DFT results

## RbKNaSb in F-43m
PBE0 results
volume per atom: 35 Å³/atom

## B2PSb in R3m
r2SCAN meta-GGA results
calculated band gap Eg: 0.4 eV

## Zr3N2 in R-3m, -2.4% uniaxial deformation along [1-100]
PET-MAD-S 1.6 (machine-learned potential) results
remark: without LO-TO splitting
highest phonon wavenumber at q = 0 (without LO–TO splitting): 482 cm^-1

## Au2InGaTe4 in I-42m, on the lattice of Ag2InGaTe4
HISS results
calculated direct gap Eg,dir: 0.186 eV